Simulation summary

We ran DFT (r2SCAN) on CaZn2GaSi [I-4m2] and found that its density is 4.900 g/cm^3, its ⟨dNN⟩ is 2.618 angstrom, its cell length a is 4.054 angstrom, its cell parameter along the c axis is 11.08 angstrom and its avg. NN distance at the Ga site (8 neighbors) is 2.710 angstrom. We ran DFT (r2SCAN) on MoPt [P4/nmm] and found that its density is 15.70 g/cm^3, its ⟨dNN⟩ is 2.723 angstrom, its cell length a is 2.728 angstrom, its cell parameter along the c axis is 8.277 angstrom and its avg. NN distance at the Mo site (12 neighbors) is 2.799 angstrom. In the lab, MoPt (phase not stated) shows a density of 15.7 g/cm³ (approximate). When W2NbB2 [P4/mbm] is calculated with DFT (r2SCAN), the density is 13.52 g/cm^3, the ⟨dNN⟩ is 2.219 angstrom, the cell length a is 6.103 angstrom, the cell parameter along the c axis is 3.181 angstrom and the avg. NN distance at the Nb site (4 neighbors) is 2.465 angstrom. We ran DFT (PBEsol) on Ba2ZnSeO6 [Fm-3m] and found that its density is 6.849 g/cm^3, its ⟨dNN⟩ is 2.064 angstrom, its cell length a is 7.934 angstrom and its avg. NN distance at the Zn site (6 neighbors) is 2.124 angstrom. When NbCdGa2 [P4/mmm] is calculated with DFT (r2SCAN), the density is 8.415 g/cm^3, the ⟨dNN⟩ is 2.854 angstrom, the cell length a is 4.189 angstrom, the cell parameter along the c axis is 3.877 angstrom and the avg. NN distance at the Nb site (12 neighbors) is 2.890 angstrom. We ran DFT (r2SCAN) on cubic BN (uniaxially strained by +2% along [001]) and found that its density is 3.458 g/cm^3, its ⟨dNN⟩ is 1.570 angstrom, its minimum first-shell distance around B is 1.570 angstrom, its distance from B to its farthest first-shell neighbor is 1.570 angstrom and its mean transverse strain ε_trans is -0.326 %. Experimentally, unstrained BN (cubic, zincblende, F-43m) has a density of 3.48 g/cm³ (theoretical density). When InB3P4 [Cm] is calculated with DFT (r2SCAN), the density is 3.833 g/cm^3, the ⟨dNN⟩ is 2.034 angstrom, the cell length a is 11.46 angstrom, the lattice constant b is 3.395 angstrom, the cell parameter along the c axis is 6.116 angstrom and the angle β between the conventional lattice vectors a and c is 99.09 °. When CsIS2O [Cm] is calculated with DFT (r2SCAN), the density is 3.734 g/cm^3, the ⟨dNN⟩ is 2.386 angstrom, the mean shortest distance from O to any other atom is 1.821 angstrom and the mean shortest distance from S to any other atom is 2.308 angstrom. When Ti4Pt [R-3m] is calculated with DFT (r2SCAN), the density is 7.995 g/cm^3, the ⟨dNN⟩ is 2.676 angstrom, the cell length a is 4.475 angstrom, the cell parameter along the c axis is 13.89 angstrom and the avg. NN distance at the Ti site (14 neighbors) is 2.933 angstrom. When Zr2SSeTe2 [R3m] is calculated with rVV10, the density is 5.438 g/cm^3, the ⟨dNN⟩ is 2.762 angstrom, the cell length a is 3.810 angstrom, the cell parameter along the c axis is 39.98 angstrom and the avg. NN distance at the Zr site (6 neighbors) is 2.816 angstrom. When InAlTe2 [Cc] is calculated with DFT (PBEsol), the density is 5.511 g/cm^3, the ⟨dNN⟩ is 2.787 angstrom, the cell length a is 10.60 angstrom, the lattice constant b is 8.460 angstrom, the cell parameter along the c axis is 6.984 angstrom and the angle β between the conventional lattice vectors a and c is 130.2 °. When ZrCuGeSi [P4/nmm] is calculated with DFT (r2SCAN), the density is 6.627 g/cm^3, the ⟨dNN⟩ is 2.554 angstrom, the cell length a is 3.744 angstrom, the cell parameter along the c axis is 9.132 angstrom and the avg. NN distance at the Zr site (12 neighbors) is 2.899 angstrom.